Pd2AgCu3 (I4/mmm), I4/mmm order with 56% unlike pairs
functional: DFT (PBEsol)
E_form: -0.07 eV/atom

RuZn (Pm-3m)
functional: SevenNet-l3i5 (machine-learned potential)
E_form: 0.17 eV/atom

HfV₃ (P4/nmm)
functional: SevenNet-l3i5 (machine-learned potential)
E_form: 0.04 eV/atom

MgLa2HfO6 (R-3)
functional: DFT-LDA
E_form: -3.71 eV/atom

Ni₂V₂O₇ (C2/c)
functional: DFT (PBEsol)
remark: not the ground state; doubtful: it includes the strain energy of another functional's geometry
E_form: -1.81 eV/atom

CdIrLi2 (I4/mmm)
functional: SG4
E_form: 0.01 eV/atom

WCo₅ (Cmmm)
functional: r2SCAN meta-GGA
E_form: 0.14 eV/atom

CoCuAl₄ (C2/m)
functional: r2SCAN meta-GGA
E_form: -0.20 eV/atom

MnFe₅Ga₄ (P4/mmm)
functional: DFT (PBEsol)
E_form: -0.10 eV/atom

stannite-type Cu₂HgGeS₄
functional: r2SCAN meta-GGA
E_form: -0.40 eV/atom

HfZrLiCuSn4 (Pmm2)
functional: MACE-MPA-0 (machine-learned potential)
E_form: -0.31 eV/atom

Hf2ZrS4Te2 (P3m1)
functional: DFT-LDA
remark: doubtful: it includes the strain energy of another functional's geometry
E_form: -1.40 eV/atom

As₂SeSBr₂ (Pm)
functional: rev-vdW-DF2
E_form: -0.43 eV/atom

C₄H₂₀B₄Cl₂P₂O₆ (P1̄)
functional: SCAN
remark: doubtful: it includes the strain energy of another functional's geometry
E_form: -0.80 eV/atom

USn (Pm3̄m)
functional: OFR2
E_form: 0.07 eV/atom

SrTaNiAs₂ (I4̄m2)
functional: rMS-RPBEl
remark: doubtful: it includes the strain energy of another functional's geometry
E_form: -0.61 eV/atom